Calculated properties

Calculations on tetragonal ZnSnO2 [#99] with PBE+D3(BJ) (remark: doubtful) yield a harmonic average of the effective mass of holes over crystal directions of 1.005 m_e.

With PBE+D3(BJ), we obtain for AlB3N4 [Imm2] (at 2 GPa) (remark: doubtful) a harmonic average of the effective mass of holes over crystal directions of 1.127 m_e.

With PBEsol, we obtain for tetragonal Mg2Na2CS [#99] (+1.5% isotropic strain within the (001) plane) a harmonic average of the effective mass of holes over crystal directions of 0.840 m_e, a strain energy of 2.171 meV per atom and a mean in-plane stress σ_∥ (positive = tensile) of 1.280 GPa.

Calculations on AuLiI2 [R3m] with PBEsol yield a harmonic average of the effective mass of holes over crystal directions of 0.199 m_e.

Calculations on rhombohedral potassium niobium oxide (+1% isotropic strain within the (0001) plane) with PBEsol (remark: doubtful) yield a harmonic average of the effective mass of holes over crystal directions of 1.570 m_e.

With PBE+D3(BJ), we obtain for trigonal ordered WS0.25Se1.75 [#156] (-2% uniaxial strain parallel to [11-20]) a harmonic average of the effective mass of holes over crystal directions of 1.047 m_e, a strain energy of 5.250 meV per atom and an applied uniaxial stress (σ > 0 for tension) of -4.339 GPa.

As measured, unstrained TiO2 (anatase, I41/amd) has a hole mass of 0.8 m_e (298 K). Calculations on anatase titania [#141] (+1.2% isotropic strain within the (001) plane) with GFN1-xTB (tight binding) (remark: doubtful) yield a harmonic average of the effective mass of holes over crystal directions of 1.282 m_e.

Calculations on monoclinic ordered Mg0.5Zn0.5Cl2 [#12] (-1.6% isotropic strain within the (100) plane) with PBEsol+D3 (remark: doubtful) yield a harmonic average of the effective mass of holes over crystal directions of 1.226 m_e.

With PBE, we obtain for BaCaTi2O6 [P4/mmm] (at 4 GPa) (remark: doubtful) a harmonic average of the effective mass of holes over crystal directions of 1.213 m_e.

Calculations on tetragonal ordered Hf0.5Zr0.5O2 [#115] with SCAN (remark: doubtful) yield a harmonic average of the effective mass of holes over crystal directions of 1.562 m_e.

With PBEsol, we obtain for orthorhombic AlGaInP3 [#44] (using the InGaAlAs3 cell parameters) a harmonic average of the effective mass of holes over crystal directions of 0.163 m_e.

Calculations on monoclinic ordered In0.5Ga1.5O3 [#8] (-2% uniaxial strain parallel to [100]) with GLLB-SC (remark: doubtful) yield a harmonic average of the effective mass of holes over crystal directions of 3.906 m_e.

With PBEsol, we obtain for BaSrZr2O6 [Fm-3m] (at 16 GPa) (remark: doubtful) a harmonic average of the effective mass of holes over crystal directions of 1.153 m_e.

With PBEsol, we obtain for hexagonal Al2BN3 [#186] (under 12 GPa) a harmonic average of the effective mass of holes over crystal directions of 0.856 m_e.